First-principles data

| Formula | Case | Functional | Remark | Mean size of the quadrupole coupling C_Q of ⁷¹Ga (over all) [MHz] | Mean size of the quadrupole coupling C_Q of ⁷¹Ga (over the 18 bonded to 4 O) [MHz] | Mean size of the quadrupole coupling C_Q of ⁷¹Ga (over the 5 bonded to 5 O) [MHz] |
|---|---|---|---|---|---|---|
| amorphous oxide of Ga and Zn in the atomic ratio 1:2 | 24 Ga atoms, pristine structure from quench run 5 | r²SCAN with semicore states | such values missed their lab check; a learned potential made the glass | 17.3 | 16.9 | 18.6 |